formula & space group & case & theory & formation energy [eV] \\
\hline
SrMg6Au4 & P-6m2 & neutral vacancy on the Mg sublattice (V_Mg) (11-fold site), 33 atoms per supercell, pure elements as reference & DFT-PBEsol & 1.59 \\